Calculated properties

crystal; space group; method; result
Au₂Y₃TbAs₄(101̄0) surface; P6₃/mmc; DFT-r2SCAN; work function φ 4.33 eV
Cu₂₃O₁₂; P1̄; DFT-r2SCAN; bulk modulus 89 GPa